DFT results

## La2NiSn4 (Amm2), (010) surface, 11.3 Å film
PBEsol results
specific surface energy: 1.18 J/m²

## BiBr6CsLi2(11-20) surface (R-3), 6.9 Å slab
HISS results
remark: doubtful: it includes the strain energy of another functional's geometry
specific surface energy: 0.11 J/m²

## AlGaIn2Te4(100) surface (I-42m), 12.4 Å slab
r2SCAN+SOC results
remark: doubtful: it includes the strain energy of another functional's geometry
specific surface energy: 0.17 J/m²

## Mo3V8(100) surface (C2/m), 10.7 Å slab
PBEsol results
specific surface energy: 3.18 J/m²

## Cu3Au-type Ir3Ti(111) surface, 11.1 Å slab
HSE06 results
remark: doubtful: it includes the strain energy of another functional's geometry
specific surface energy: 2.87 J/m²

## InLa2O6Sc(010) surface (P2_1/c), 5.7 Å slab
PBEsol results
specific surface energy: 1.13 J/m²

## Zr2Ta3Ir (P63/mmc), (10-10) surface, 14.3 Å film
HSE06 results
remark: doubtful: it includes the strain energy of another functional's geometry
specific surface energy: 2.60 J/m²

## Cu2HfS3(100) surface (P2_1/m), 6.0 Å slab
PET-MAD-S 1.6+D3(BJ) (machine-learned potential) results
specific surface energy: 0.52 J/m²

## C4Ta3Ti(100) surface (I4/mmm), 6.6 Å slab
r²SCAN results
specific surface energy: 1.66 J/m²

## FeCo5Ni2 (I4/mmm), (100) surface, 3.5 Å film
MACE-MPA-0 (machine-learned potential) results
specific surface energy: 2.35 J/m²

## CN2Ti3(100) surface (P4/nmm), 4.5 Å slab
HSE06 results
remark: doubtful: it includes the strain energy of another functional's geometry
specific surface energy: 3.46 J/m²

## AgIn2NaTe4(100) surface (I-42m), 6.4 Å slab
PBEsol+D3(BJ) results
remark: doubtful: it includes the strain energy of another functional's geometry
specific surface energy: 0.78 J/m²